First-principles data

PET-OMat-S (machine-learned potential) run on CdCo3O4 [Pm-3m] (remark: not the ground state) finished: bulk modulus = 151 GPa
HSE06 hybrid DFT run on V4AuC3 [P63/mmc] finished: bulk modulus = 255 GPa